formula	symmetry	case	theory	remark	result
tetragonal Ca2 Cl2 Cu1 O2	I4/mmm, tetragonal	(001) plane strained biaxially by +1.2%	PBEsol	-	N(E) within ~0.2 eV of E_F 0.134 states/eV per atom; strain energy E_s 2.716 meV/atom; average in-plane normal stress (+ tensile, − compressive) 2.377 GPa
hexagonal Mo1 N1	P6_3/mmc, hexagonal	(0001) plane strained biaxially by -1.5%	LDA	-	N(E) within ~0.2 eV of E_F 0.396 states/eV per atom
tetragonal O2 V1	P4_2/mnm, tetragonal	same cell size and shape as SnO2	PBE	-	N(E) within ~0.2 eV of E_F 1.065 states/eV per atom; spin polarization ratio near the Fermi energy 100 %; max. atomic spin moment m_s 1.067 Bohr magnetons
tetragonal Ba1 Nb2 O6 Sr1	P4/mmm, tetragonal	-	MS2	-	N(E) within ~0.2 eV of E_F 0.258 states/eV per atom
hexagonal Al1 Be3	P-6m2, hexagonal	-	LDA	-	N(E) within ~0.2 eV of E_F 0.279 states/eV per atom; avg. Fermi velocity v_F 8.963 10⁵ m/s
Sn	Fm-3m	-1.2% uniaxial strain along [111]	LDA	-	N(E) within ~0.2 eV of E_F 0.506 states/eV per atom; avg. Fermi velocity v_F 15.63 10⁵ m/s
Bi2MnAlO6	I4/m	-	LDA	-	N(E) within ~0.2 eV of E_F 0.151 states/eV per atom; spin polarization ratio near the Fermi energy 56.68 %; max. atomic spin moment m_s 3.356 Bohr magnetons
Cu2AuSn	F-43m	-	SCAN	-	N(E) within ~0.2 eV of E_F 0.214 states/eV per atom; avg. Fermi velocity v_F 12.34 10⁵ m/s
monoclinic Co5 Ir1	C2/m, monoclinic	uniaxially strained by +1.5% along [100], zero transverse strain	PBEsol	-	N(E) within ~0.2 eV of E_F 1.356 states/eV per atom; spin polarization ratio near the Fermi energy -41.60 %; max. atomic spin moment m_s 1.770 Bohr magnetons; uniaxial stress (tension positive) 6.213 GPa
W3Mo	R-3m	-	optB88-vdW	-	N(E) within ~0.2 eV of E_F 0.510 states/eV per atom; avg. Fermi velocity v_F 7.702 10⁵ m/s
trigonal S2 Se2 V1 Zr1	P3m1, trigonal	same cell size and shape as HfZrS2Se2	r2SCAN	-	N(E) within ~0.2 eV of E_F 0.344 states/eV per atom; spin polarization ratio near the Fermi energy 79.32 %; max. atomic spin moment m_s 1.466 Bohr magnetons
trigonal Nb1 S4 Ti1	P-3m1, trigonal	same cell size and shape as NbSnS4	LDA	-	N(E) within ~0.2 eV of E_F 0.471 states/eV per atom
hexagonal Hf1 Mo1 N2	P-6m2, hexagonal	-	PBE	-	N(E) within ~0.2 eV of E_F 0.595 states/eV per atom; avg. Fermi velocity v_F 2.624 10⁵ m/s
AgCu2Al	R3m	on the lattice of CoCu2Al	PBEsol	-	N(E) within ~0.2 eV of E_F 0.254 states/eV per atom; avg. Fermi velocity v_F 8.328 10⁵ m/s; direction-averaged Drude plasma frequency 6.960 eV; intraband plasma energy for polarisation parallel to the basal plane 6.620 eV; unscreened plasma frequency along c 7.594 eV; orientationally averaged ρλ figure of merit 9.993 10⁻¹⁶ Ω m²
monoclinic Ge4 Pd1 Pt3	Pm, monoclinic	(010) plane strained biaxially by +2.25%	rVV10	-	N(E) within ~0.2 eV of E_F 0.279 states/eV per atom
Ga3Pb	Pm-3m	-	PW91	doubtful	N(E) within ~0.2 eV of E_F 0.348 states/eV per atom; avg. Fermi velocity v_F 12.80 10⁵ m/s
trigonal La1 O6 V2 Y1	P-3m1, trigonal	-	r2SCAN	-	N(E) within ~0.2 eV of E_F 0.358 states/eV per atom; spin polarization ratio near the Fermi energy 99.98 %; max. atomic spin moment m_s 1.502 Bohr magnetons
rhombohedral As1 Ga1 P1 Tl1	R3m, rhombohedral	-	rSCAN	doubtful	N(E) within ~0.2 eV of E_F 0.031 states/eV per atom
TiNb2MoN4	P3m1	+1% biaxial strain in the (11-20) plane, other dimensions held	PBEsol	-	N(E) within ~0.2 eV of E_F 0.376 states/eV per atom; strain energy E_s 5.499 meV/atom; average in-plane normal stress (+ tensile, − compressive) 8.174 GPa
rhombohedral N2 Sn1 Ti1	R-3m, rhombohedral	-	r2SCAN	-	N(E) within ~0.2 eV of E_F 0.160 states/eV per atom; avg. Fermi velocity v_F 3.005 10⁵ m/s
rhombohedral C1 Hf1 Mo1 N1	R3m, rhombohedral	-	PBE	-	N(E) within ~0.2 eV of E_F 0.372 states/eV per atom; avg. Fermi velocity v_F 5.307 10⁵ m/s
hexagonal Mo1 Se4 Zr1	P-6m2, hexagonal	-	r2SCAN+rVV10	doubtful	N(E) within ~0.2 eV of E_F 0.144 states/eV per atom
cubic Al1 Ni4 Ti1	F-43m, cubic	(001) plane strained biaxially by -2.4%	WC	-	N(E) within ~0.2 eV of E_F 0.855 states/eV per atom
Ni2InSn	P4mm	at 4 GPa	PBE	-	N(E) within ~0.2 eV of E_F 0.380 states/eV per atom; avg. Fermi velocity v_F 6.023 10⁵ m/s